{"formula": "Ag3Y2LaF12", "sg": "P-6", "xc": "r2SCAN meta-GGA", "net magnetic moment μ [μB per atom]": 0.00}
{"formula": "YB6", "sg": "Pm-3m", "xc": "r2SCAN meta-GGA", "mean atomic volume [Å3/atom]": 9.8}